Computed values

Q: What does CCSD(T)//ωB97X-D3(BJ) give for the gas-phase silylation reaction TaI5 + Si2H6 → Ta(SiH3)I4 + SiH3I (remark: not checked against measurements)?
A: The molar reaction enthalpy ΔrH at T = 298 K is 25.6 kJ/mol.

Task: estimate the r²SCAN+rVV10 result for the reaction SiCl4(g) → SiCl3* + Cl* (dissociative adsorption; SiCl3 goes to the Ge atom and Cl to the Si atom) at neighbouring atoms of two dimers in one row (bare Si and bare Ge) on otherwise H-covered Si(001)-2×1 (2.36 nm² cell) (remark: this method missed its lab check on barriers).
Answer: barrier height referenced to the adsorbed state 0.38 eV, energy of the transition state above the separated reactants 0.04 eV, Ea,rev 2.49 eV and overall reaction barrier, maximum energy rise from any state to a subsequent state 0.38 eV

Task: estimate the rev-vdW-DF2 result for Si2H6 on Si/Mo(110) at an Si precoverage of 10.7 atoms/nm² (simulation cell of 1.12 nm² in the surface plane).
Answer: d_max(Si-H) within the adsorbate 1.50 angstrom and Si–Si bond length in the adsorbate 2.35 angstrom

Q: What does RPBE on rescaled r²SCAN geometries give for an added hydrogen atom in amorphous Cu50Zr50 (single-cell value, strongest binding site, Zr neighbor distances 2.02/2.05/2.07/2.08 Å, w/o ZPE) (remark: the same calculation in r2SCAN missed its lab check on diffusion barriers; a learned potential made the glass)?
A: The E_sol (most stable site, per atom, vs. H2 gas) is -0.69 eV.

Task: estimate the RPBE result for pseudomorphic Ti on bare TiN(111), ending in Ti (remark: the same calculation in r2SCAN+rVV10 missed its lab check on wetting; the slab's magnetism may be an artefact).
Answer: ΔE per atom for adding monolayer 1 from unstrained bulk metal (< 0 for wetting) -0.09 eV, differential formation energy per atom of monolayer 2 (reference: unstrained bulk metal) -0.02 eV, differential formation energy per atom of monolayer 3 (reference: unstrained bulk metal) 0.04 eV, γ(1 ML/substrate) − γ(bare substrate), with μ_metal = E_bulk -0.20 J/m2 and average energy per atom to desorb the whole first monolayer as free atoms 4.91 eV

Q: What does r²SCAN + T-matrix give for Nb on Al's site in α-Al2O3 in R-3c (charge +2) (remark: not checked against measurements; the defect's scattering is probably a little low; a weak resonance can come from the cell's size)?
A: The resonance frequency for phonon scattering is 4.3 THz.

Q: What does r2SCAN give for an O atom (bonded to 1 In, 1 Ga and 2 Zn; 2.57 Å from the defect) at an O vacancy (charge 0; the missing O was bonded to 3 In and 1 Zn; nearest metals In at 1.7 Å, Zn at 2.0 Å, In at 2.5 Å, In at 2.9 Å and In at 2.9 Å) in low-density amorphous structure of InGaZnO4 at 5.53 grams per cubic centimetre (remark: not checked against measurements; a learned potential made the glass; with the core hole its sign may differ)?
A: The O 1s XPS binding energy shift (initial-state approximation) referenced to the mean of all O sites in the defect-free film is 0.12 eV and the initial-state contribution to the O 1s binding energy shift, referenced to the same atom with no defect present is 0.19 eV.

Q: What does PBEsol give for tetragonal (P42/nmc) ZrO2:Ba with Ba at a cation-site fraction of 6.25% and compensating V_O at an O-site fraction of 3.12% (epitaxial constraint: polar phase (001), biaxial strain 0%, orientation of lowest energy for this phase, 1 SQS, Zr30Ba2O62) (remark: the same calculation in r2SCAN+rVV10 missed its lab check; the tetragonal cell is distorted, and is tetragonal only on average; linear only in small fields)?
A: The orientationally averaged static dielectric constant, clamped cell is 36.5, the total (electronic + ionic) out-of-plane dielectric constant at fixed strain, with the fourfold axis normal to the film is 29.0, the lowest principal static dielectric constant at constant strain is 28.5, the intermediate principal static κ at fixed strain is 33.9 and the largest principal static relative permittivity ε^S is 47.0.